## V_O + H near the interface of o-Hf$_{0.5}$Zr$_{0.5}$O$_{2}$(100) on amorphous SiO$_{2}$, offset 1.8 Å from interface no. 2 toward the interior of the orthorhombic Hf$_{0.5}$Zr$_{0.5}$O$_{2}$
DFT-r2SCAN results
remark: one site in one model; the passivant doesn't stay bonded at the defect; its depth differs with its charge; this method missed its lab check
r(O-H) at charge +3: 0.968 Å
harmonic-approximation O-H stretch wavenumber ν̃ at q = +3: 3695 1/cm
anharmonic O-H stretch vibration wavenumber, q = +3: 3506 1/cm
harmonic O-D stretch wavenumber at charge state +3: 2690 1/cm
anharmonic O–D stretching-mode wavenumber (q = +3): 2589 1/cm

## V_O + H near the interface of amorphous Al$_{2}$O$_{3}$ on single-layer MoS$_{2}$, a-Al$_{2}$O$_{3}$ side of interface 1, d = 1.5 Å
r2SCAN+rVV10 results
remark: one site in one model; the passivant doesn't stay bonded at the defect; its depth differs with its charge; this method missed its lab check
r(O-H) at charge +3: 0.972 Å
harmonic-approximation O-H stretch wavenumber ν̃ at q = +3: 3565 1/cm
anharmonic O-H stretch vibration wavenumber, q = +3: 3313 1/cm
harmonic O-D stretch wavenumber at charge state +3: 2595 1/cm
anharmonic O–D stretching-mode wavenumber (q = +3): 2462 1/cm

## V_O with H and F added, near the amorphous Al$_{2}$O$_{3}$/amorphous InGaZnO$_{4}$ interface, a-Al$_{2}$O$_{3}$ side of interface 1, d = 5.1 Å
DFT-r2SCAN results
remark: one site in one model; this method missed its lab check
r(O-H) at charge +2: 0.971 Å
harmonic-approximation O-H stretch wavenumber ν̃ at q = +2: 3614 1/cm
anharmonic O-H stretch vibration wavenumber, q = +2: 3403 1/cm
harmonic O-D stretch wavenumber at charge state +2: 2631 1/cm
anharmonic O–D stretching-mode wavenumber (q = +2): 2519 1/cm